{"formula": "Hf1 O7 Sc2 Si1", "sg": "Cm, no. 8", "case": "neutral hafnium vacancy (V_Hf), calculated in a cell of 44 atoms", "xc": "PBEsol", "theoretical maximum gap around the Fermi energy [eV]": 3.588, "theoretical energy separation between the highest filled and lowest empty states [eV]": 0.000}
{"formula": "Hf1 Pd1 Zn4", "sg": "P4/mmm, no. 123", "xc": "HSE06", "density of states N(E) averaged over approximately E_F ± 0.4 eV [states/eV per atom]": 0.381}